DFT results

formula	symmetry	case	method	remark	surface formation energy [J m⁻²]
ZrTi3N4 (010)	C2/m, No. 12	film 4.6 angstroms in thickness	GGA-PBE	-	2.7
PtCuSn2 (10-10)	P-3m1, No. 164	film 7.1 angstroms in thickness	GGA-PBE	doubtful: it includes the strain energy of another functional's geometry	0.9
yttrium orthoaluminate (11-20)	R-3c, No. 167	film 5.3 angstroms in thickness	optB88-vdW	doubtful: it includes the strain energy of another functional's geometry	1.6
TaNbC2 (110)	P4/mmm, No. 123	film 6.7 angstroms in thickness	PET-OMAD-S (machine-learned potential)	-	1.6
NaCl-type tin telluride (110)	-	film 11.3 angstroms in thickness	r²SCAN	-	0.4
tantalum pentoxide (010)	Pmmn, No. 59	film 6.5 angstroms in thickness	DFT-LDA	doubtful: it includes the strain energy of another functional's geometry	1.1
Li2PdO2 (010)	Immm, No. 71	film 5.7 angstroms in thickness	SevenNet-l3i5 (machine-learned potential)	-	0.6
GaVC2 (11-20)	R3m, No. 160	film 6.6 angstroms in thickness	GGA-PBEsol	-	2.0
TiGeSi (010)	Fdd2, No. 43	film 4.3 angstroms in thickness	PET-OMAD-S (machine-learned potential)	-	1.7
Hf2W2N5 (010)	C2/m, No. 12	film 8.5 angstroms in thickness	PET-OMat-S (machine-learned potential)	-	1.1
Sr2CuO4 (001)	I4/mmm, No. 139	film 6.0 angstroms in thickness	DFT-LDA	doubtful	0.7
L12 MnPt3 (111)	Pm-3m, No. 221	film 4.5 angstroms in thickness	GGA-PBEsol	-	2.0
Cd2SeTe (11-20)	P3m1, No. 156	film 6.6 angstroms in thickness	MACE-MPA-0 (machine-learned potential)	-	0.2
SnSiO4	Pmn21	(100) surface, 6.0 Å film	MACE-MPA-0 (machine-learned potential)	-	0.6
MnP-type nickel germanide (100)	-	film 8.0 angstroms in thickness	revPBE	doubtful: it includes the strain energy of another functional's geometry	1.5
chalcopyrite copper indium diselenide (110)	-	film 8.3 angstroms in thickness	DFT-LDA	doubtful: it includes the strain energy of another functional's geometry	0.5
Ba2LaSbO6	C2/m	(010) surface, 9.1 Å film	PBE+D3(BJ)	-	1.5
ZrGe	Fm-3m	(001) surface, 16.2 Å film	GGA-PBE	doubtful: it includes the strain energy of another functional's geometry	0.8
Ti2MnCo (110)	P4/mmm, No. 123	film 8.3 angstroms in thickness	GGA-PBE	doubtful: it includes the strain energy of another functional's geometry	2.5
Li2HCl (10-10)	R-3m, No. 166	film 6.7 angstroms in thickness	revPBE+D3(BJ)	doubtful: it includes the strain energy of another functional's geometry	0.7
BaCo2As2	I4/mmm	(101) surface, 11.0 Å film	GGA-PBE	doubtful: it includes the strain energy of another functional's geometry	0.8
CsBrF	I4/mmm	(110) surface, 12.1 Å film	GGA-PBEsol	-	0.1
Ru2NiAl3	Cmmm	(010) surface, 6.2 Å film	GGA-PBEsol	-	2.5
PtNiSi2 (010)	Pmc21, No. 26	film 17.4 angstroms in thickness	GGA-PBEsol	-	2.3